{"formula": "L21 AlTiCu2", "case": "(111) top surface, current in that plane and perpendicular to [10-1], single crystal with fully diffuse surfaces", "xc": "r²SCAN + a Boltzmann size-effect model", "remark": "not checked against measurements; its bulk resistivity comes from a calculation that missed its lab check", "resistivity of a 5 nm wide square wire at 295 K [uOhm cm]": 38.6, "resistivity of a 10 nm wide square wire at 295 K [uOhm cm]": 26.5, "resistivity of a 20 nm wide square wire at 295 K [uOhm cm]": 20.6}
{"formula": "VC (vanadium carbide)", "sg": "No. 225", "case": "H interstitial migration, no tunneling", "xc": "PBEsol + harmonic transition-state theory on rescaled r²SCAN geometries and vibrations", "remark": "not checked against measurements; run without spin, though r2SCAN would give the crystal moments; most of the impurity would be trapped at vacancies, so a measured diffusivity would be lower", "log10 of the diffusion coefficient in m²/s at 100 °C": -9.7, "log10 of the diffusion coefficient in m²/s at 400 °C": -8.3, "log10 of the diffusion coefficient in m²/s at 800 °C": -7.6, "diffusion activation energy Q (from the slope of the Arrhenius plot at 400 °C) [eV]": 0.24, "log10 D_0 (D_0 in m²/s, T = 400 °C)": -6.5}
{"formula": "a free-standing (001) film of 6 cation layers cut from antipolar orthorhombic (Pbca) ZrO2", "case": "indexed on a 10.1 × 5.3 × 5.1 Å cell, with 5 H2O taken up on each face per 53 Å² cell", "xc": "r²SCAN+rVV10", "remark": "not checked against measurements; some molecules are loosely bound and turn easily; sensitive to the arrangement of H; the k-mesh can miss a band edge", "electron affinity E_ea of the termination with the higher vacuum energy, using the bulk conduction band edge [eV]": 2.24, "electron affinity (EA) based on the bulk conduction band edge, on the side where the vacuum level is lower [eV]": 1.20}
{"formula": "wurtzite gallium nitride", "case": "B replacing Ga (B_Ga), charge +1, spin 1/2, about C3v symmetry, nucleus: Ga with 4 N at 1.93 to 1.94 Å, 1.93 Å from the atom with the most spin, mean of 3 alike", "xc": "PBEsol on HSE06 geometries", "remark": "the isotropic part lacks core polarization", "⁶⁹Ga isotropic hyperfine coupling [MHz]": -76.8, "⁶⁹Ga anisotropic hyperfine parameter b (A∥ = a + 2b) [MHz]": -1.45}
{"formula": "gas-phase reaction HfCl(OMe)3 → Hf(OMe)3 + Cl", "xc": "CCSD(T)//PBE0-D3(BJ)", "remark": "not checked against measurements", "ΔH_diss(298 K) of the bond [kJ mol⁻¹]": 517.2}
{"formula": "zinc-blende indium phosphide", "case": "Ag replacing In (Ag_In), charge -2, no free-carrier scattering, 1e20 defects/cm³", "xc": "HSE06 (partly with r²SCAN force constants) + T-matrix and Boltzmann transport", "remark": "the same calculation in r2SCAN missed its lab check on dopants that give free carriers; the change in the bonds probably reaches beyond the atoms calculated", "κ_lat at room temperature with the defects modeled as pure mass disorder [W m-1 K-1]": 70.6}
{"formula": "a-Al2O3 with an OH site density of 7.2 sites/nm²", "case": "reaction WF6 → WF5* + F* at a full inhibitor layer of aniline (bound by aniline + OH* → C6H6N* + H2O; 4.5 per nm²), 1.11 nm² cell", "xc": "optB88-vdW//r²SCAN+rVV10", "remark": "not checked against measurements; a higher saddle may lie on the way; one patch of a glass that a learned potential made; the slab has a lower form", "ΔE_TS (vs. separated reactants) [eV]": 2.08, "surface reaction barrier starting from the adsorbed state [eV]": 2.50, "ΔE‡ shift of the TS level by the inhibitor (inhibited − uninhibited, best site on each) [eV]": 3.37}
{"formula": "clean AlAs(110) surface", "case": "reaction P (adatom) + As (top layer) → P (top layer) + As (adatom) (incorporation of an adatom), 1.36 nm² cell", "xc": "RPBE//r²SCAN+rVV10", "remark": "not checked against measurements", "ΔE of incorporation (negative = energetically favorable) [eV]": -0.26}
{"formula": "CoSi", "sg": "P213", "case": "free-standing 0.22 nm thick (100) film, 4 atomic layers, both faces Co/Si-terminated and cut 0.87 Å above the next Co/Si layer", "xc": "PBEsol on rescaled r²SCAN geometries", "remark": "this method missed its lab check on elements' work functions; the relaxation wasn't fully converged", "WF [eV]": 5.11}
{"formula": "hydrogenated amorphous silicon carbide (SiC:H) with 42% H (modelled as Si40C44H60)", "case": "reaction Si-CH3 + HF → Si-F + CH4 of one molecule with one Si-CH3 bond, at one 1.86 Å bond picked as typical, with the attacked Si bonded to 4 C, and the leaving C to 3 H and 1 Si at angles of 107°, 113° and 114° to the bond", "xc": "PBE0-D3(BJ) on r²SCAN+rVV10 geometries", "remark": "the same calculation in r2SCAN+rVV10 missed its lab check on reaction energies; the glass is a bond-switching model", "E_products − E_reactants (free molecule and empty glass as reactants, byproduct removed to the gas phase) [eV]": -1.42}
{"formula": "the gas-phase dissociative ionization e⁻ + ScS → Sc + S⁺ + 2 e⁻", "xc": "r²SCAN-D4//ωB97X-D3(BJ)", "remark": "not checked against measurements", "thermodynamic threshold (T = 0 K) [eV]": 15.71}
{"formula": "gaseous GaCl2(dmp)", "case": "dmp: 3-dimethylaminopropyl", "xc": "PBE0-D3(BJ)", "magnitude of the dipole moment [D]": 6.29, "highest occupied molecular orbital (HOMO) energy [eV]": -7.56, "calculated ΔE_HOMO-LUMO [eV]": 7.08, "E_ZPVE [kJ mol⁻¹]": 452.3, "S⦵(298 K) [J/(mol K)]": 451, "harmonic frequency of the strongest IR band [cm⁻¹]": 3035}
{"formula": "surface reaction BCl_ads + H_ads → HCl_ads + B_ads on Rh(111)", "xc": "harmonic transition-state theory on optB88-vdW//rev-vdW-DF2", "remark": "the same calculation in rev-vdW-DF2 missed its lab check on barriers", "log10 of the forward reaction rate per site in s⁻¹ at unit coverages and 200 °C": -8.3, "log10 of the forward reaction rate per site in s⁻¹ at unit coverages and 300 °C": -4.5, "log10 of the forward reaction rate per site in s⁻¹ at unit coverages and 400 °C": -1.8, "lg(k_rev/s⁻¹) at 300 °C, site-normalised, unit coverages": 9.5}
{"formula": "amorphous Ga-Zn-O with Ga:Zn = 1:2", "case": "O atom (bonded to 4 Zn; 3.42 Å from the defect) at interstitial H (charge +1; as a hydroxyl; nearest metals Zn at 2.5 Å, Zn at 2.5 Å, Zn at 2.7 Å, Zn at 2.9 Å and Zn at 3.2 Å)", "xc": "HSE06 on r²SCAN geometries", "remark": "such values missed their lab check; a learned potential made the glass; includes a lasting rearrangement of the glass", "NQCC C_Q for ¹⁷O [MHz]": 5.21}
{"formula": "bixbyite indium oxide", "sg": "No. 206", "case": "Os replacing In (Os_In), in its lowest form at each charge", "xc": "DFT-HSE06", "remark": "an unsure charge correction; its two charges lie on unlike sites or axes; not checked against measurements", "pressure dependence of the (+3/+2) level above E_V, d(E_T − E_V)/dP [meV/GPa]": -24, "pressure dependence of the (+3/+2) level depth below E_C, d(E_C − E_T)/dP [meV/GPa]": 61}
{"formula": "gaseous WOCl4(AsH3)", "case": "name: (arsine)tetrachlorooxotungsten", "xc": "binary-encounter-Bethe (BEB) theory on Hartree-Fock orbitals with an ωB97M-V threshold", "remark": "not checked against measurements; Hartree-Fock's electronic state may differ from DFT's", "σ_max (total electron-impact ionization) [Å²]": 21.1, "electron energy at which the ionization cross section peaks [eV]": 74}
{"formula": "single gas-phase pair of neutral Mn and Nb atoms", "case": "lowest electronic state found, relative to the separate atoms", "xc": "scalar-relativistic r²SCAN", "remark": "not checked against measurements", "interaction energy at a separation of 0.6 Å [eV]": 942.6, "interaction energy at a separation of 0.7 Å [eV]": 525.4, "interaction energy at a separation of 0.8 Å [eV]": 289.1, "interaction energy at a separation of 0.9 Å [eV]": 162.9, "interaction energy at a separation of 1 Å [eV]": 93.29, "interaction energy at a separation of 1.1 Å [eV]": 53.14}
{"formula": "amorphous Ga-Zn oxide (Ga:Zn = 1:5)", "case": "O vacancy (charge +1; the missing O was bonded to 1 Ga and 2 Zn; nearest metals Ga at 1.8 Å, Zn at 1.9 Å, Zn at 2.0 Å, Zn at 3.2 Å and Ga at 3.2 Å)", "xc": "LAK on r²SCAN geometries", "remark": "not checked against measurements; a learned potential made the glass; this form is never the stable one in HSE06", "standard deviation σ of the entire In, Ga and H hyperfine pattern in ESR [mT]": 20.7, "overall ESR hyperfine broadening from In, Ga and H nuclei (standard deviation σ, single dominant nucleus excluded) [mT]": 1.4, "spin participation ratio (as a fraction of a cell of about 150 atoms)": 0.082}
{"formula": "low-density a-InGaZnO4 model with ρ = 4.75 g·cm⁻³", "case": "O atom (bonded to 2 In and 1 Ga; 2.97 Å from the defect) at interstitial H (charge -1; as a hydroxyl; nearest metals Ga at 2.3 Å, Zn at 2.4 Å, In at 2.6 Å, Zn at 2.9 Å and In at 3.0 Å)", "xc": "DFT-r2SCAN", "remark": "such values missed their lab check; a learned potential made the glass; metals trap two of the electrons, and in HSE06 such forms are almost never as stable as charge +1", "NQCC C_Q for ¹⁷O [MHz]": 6.17, "asymmetry parameter η of the electric field gradient tensor": 0.34}
{"formula": "gas-phase dissociative ionization e⁻ + (SiH2O)3 → H5O3Si3 (SMILES O1[SiH]O[SiH2]O[SiH2]1) + H⁺ + 2 e⁻", "case": "parent molecule: cyclotrisiloxane", "xc": "B2GP-PLYP-D3(BJ)//ωB97X-D3(BJ)", "remark": "not checked against measurements", "thermodynamic threshold (T = 0 K) [eV]": 17.52}
{"formula": "reaction Ru(cymene)(chd)* → Ru(cyclo[C(C(CH3)2)CHCHC(CH3)CHCH])(chd)* + H* on Ru(0001) precovered with 10.1 H per nm²", "case": "1.59 nm² cell, chd: 1,3-cyclohexadiene, cymene: p-cymene", "xc": "harmonic transition-state theory on RPBE//rev-vdW-DF2", "remark": "the search may have missed a lower arrangement of the layer; any barrier to entering the layer is left out; may be too fast, as any rise to the separated fragments isn't counted", "log10 of the reactive sticking coefficient at 300 °C, neglecting site blocking by the layer": -22.7}
{"formula": "amorphous SiO2 with 4.1 OH per nm²", "case": "band of the Si-C stretch of CH2 bonded to C and Si (mixed with the skeletal bend at Si bonded to C, two Cl and O; one mode per cell) at the reacting site after the step O-H* + Si(nPr)Cl3 → O-Si(nPr)Cl2* + HCl, 1.5 nm² cell", "xc": "r²SCAN+rVV10", "remark": "not checked against measurements; one small patch, and a learned potential made the glass; the product may have lower forms", "out-of-plane IR intensity per cell [km/mol]": 2.8}
{"formula": "electron-attachment-induced dissociation of gaseous BiS into S⁻ and a neutral bismuth atom", "xc": "ωB97M-V//ωB97X-D3(BJ)", "remark": "not checked against measurements", "thermodynamic threshold (T = 0 K) [eV]": 1.17}
{"formula": "the gas-phase reaction CH3F → CHF + H2", "xc": "PBE0-D3(BJ)", "remark": "not checked against measurements", "298 K enthalpy of reaction [kJ mol⁻¹]": 402.1, "Δ_rS(298 K, 1 bar) [J/(mol K)]": 131}